Calculated properties

r2SCAN run on copper (Fm-3m, No. 225), ordered alloy with antimony at a site fraction x = 1/16 on the copper sublattice, neutral Cu15Sb cell of space group Im-3m, uniaxial tension along [110], other stress components relaxed finished: bond length d of the most stretched Cu–Cu pair at a tensile strain of 8.1% = 2.787 Å, bond length d of the most stretched Cu–Cu pair at a tensile strain of 8.8% = 2.808 Å, bond length d of the most stretched Cu–Cu pair at a tensile strain of 10% = 2.854 Å